Within DFT-r2SCAN, a neutral S(P) center in NbPS in Immm, No. 71 (30-atom cell) (remark: doubtful) is found to have a density of electronic states g(E) within roughly 0.4 eV on either side of the Fermi level of 0.498 states/eV per atom.